Simulation summary

EAM (force field) gives AgPd<sub>5</sub> in C2/m (+2% isotropic strain within the (001) plane) a cell volume per atom of 15.3 A^3/atom. SG4 gives A15 Nb3Ge in Pm-3n a K<sub>0</sub> of 189 GPa. PBEsol+DMFT predicts that Co<sub>6</sub>IrRu in Pmm2 has a calculated band gap of 0.00 eV. r²SCAN predicts that In<sub>3</sub>Cs<sub>3</sub>P<sub>2</sub> in R-3m (lattice parameters set to Cs<sub>3</sub>Ag<sub>3</sub>P<sub>2</sub> values) has a mean nearest-neighbor separation of 3.011 Å and an average In-site bond length (2 nearest neighbors) of 2.746 Å. r²SCAN gives BaGeBi2 in Cmcm a volumetric mass density of 8.051 g cm⁻³, a mean nearest-neighbor separation of 3.189 Å, a length of lattice vector a of 4.692 Å, a b of 11.96 Å, a unit-cell edge length c of 9.232 Å and an average Ge-site bond length (9 nearest neighbors) of 3.292 Å. MACE-MPA-0 (machine-learned potential) predicts that WRu2Ga in P4/mmm has a cell volume per atom of 14.4 A^3/atom. PBEsol predicts that PbSi<sub>6</sub>CGe<sub>6</sub> in R3m has a calculated band gap of 0.00 eV. r²SCAN gives ordered FeIn<sub>0.5</sub>Ga<sub>1.5</sub>Se<sub>4</sub> in C2 (magnetic ordering: ferromagnetic) (remark: doubtful: it includes the strain energy of another functional's geometry) an enthalpy of formation of -0.60 eV/atom. r²SCAN gives Cd3Mg2STe4 in Cm a G<sub>VRH</sub> of 14.53 GPa, a VRH-averaged elastic modulus E of 39.07 GPa, a Poisson's ratio (Voigt–Reuss–Hill average) of 0.345, a polycrystalline longitudinal elastic wave velocity v<sub>l</sub> of 3.586 km s⁻¹ and a transverse elastic wave velocity in the polycrystal of 1.746 km s⁻¹. PBEsol gives MnRb<sub>2</sub>I<sub>6</sub> in Fm-3m (lattice parameters set to K<sub>2</sub>MnI<sub>6</sub> values) a density of electronic states g(E) within roughly 0.2 eV on either side of the Fermi level of 0.298 states/eV per atom, a spin polarization near the Fermi level of 16.95 % and a largest on-site spin moment of 3.272 μB. optB88-vdW gives MoW<sub>2</sub>SiC<sub>4</sub> in P3m1 (P3m1 chemical order, 30% hetero-pairs) (remark: doubtful: it includes the strain energy of another functional's geometry) an enthalpy of formation of 0.29 eV/atom. HSE06 gives ordered Mg<sub>0.25</sub>Cd<sub>0.75</sub>Se in C2/m a length of lattice vector a of 13.22 Å, a b of 3.985 Å, a unit-cell edge length c of 6.903 Å, a volumetric mass density of 6.283 g cm⁻³, a mean nearest-neighbor separation of 2.790 Å and a cell angle beta (conventional cell) of 100.0 deg. HSE06 gives B2 MnNi in Pm-3m (+1% axial strain in the [001] direction) a density of electronic states g(E) within roughly 0.2 eV on either side of the Fermi level of 0.134 states/eV per atom, a spin polarization near the Fermi level of 100 %, a largest on-site spin moment of 4.074 μB, a strain energy of 0.252 meV atom⁻¹ and a longitudinal stress in uniaxial tension (+) or compression (−) of 1.054 GPa. RPA@r²SCAN gives hcp gallium a total-energy difference E − E_Pa-3 of -2.57 meV atom⁻¹. LDA predicts that ordered Mg<sub>0.25</sub>Hg<sub>0.25</sub>Zn<sub>0.5</sub>Te in Amm2 (+2% isotropic strain within the (010) plane) has a calculated minimum direct band gap of 0.208 eV. PBEsol gives NbScN<sub>2</sub> in P-6m2 a cell volume per atom of 10.7 A^3/atom.